Q: What does optB88-vdW give for MgAg₂SnTe₃Se (Cm, monoclinic) (remark: doubtful: it includes the strain energy of another functional's geometry)?
A: The energy relative to the Cm order with 50% unlike pairs is 0.002 meV/atom.

Task: estimate the DFT-HSE06 result for Ti₄CoNi₃ (P1̄, triclinic) (ordered P1̄ structure with 50% unlike-atom pairs) (remark: doubtful: it includes the strain energy of another functional's geometry).
Answer: energy relative to the Cm order with 50% unlike pairs -2.819 meV/atom

Q: What does r2SCAN0 give for Sn₄SeS₃ (Pm, monoclinic) (remark: doubtful: it includes the strain energy of another functional's geometry)?
A: The energy relative to the Cm order with 50% unlike pairs is 1.117 meV/atom.

Q: What does SCAN give for BaMg₂AsBi (Cm, monoclinic) (ordered Cm structure with 61% unlike-atom pairs) (remark: doubtful: it includes the strain energy of another functional's geometry)?
A: The energy relative to the Cm order with 50% unlike pairs is -10.85 meV/atom.

Q: What does RPA@r2SCAN give for In₄TeSeS₂ (P1, triclinic) (ordered Cm structure with 60% unlike-atom pairs)?
A: The energy relative to the Cm order with 50% unlike pairs is -3.668 meV/atom.